Computed values

SCAN run on NaLiTaNbO6 (C2) (remark: doubtful: it includes the strain energy of another functional's geometry) finished: energy of mixing from Li2TaNbO6 and Na2TaNbO6 in the C2 structure = -1.059 meV/atom